Simulation summary

At the r2SCAN+rVV10 level, Sc,H-codoped monoclinic ZrO₂ (P21/c) with Sc on 3.12% of cation sites and H on 1.56% of anion sites (σ = 0, single SQS configuration, Zr₃₁ScO₆₃H) shows a monoclinic angle of 99.3 degrees and a volume per cation site of 35.02 Å³.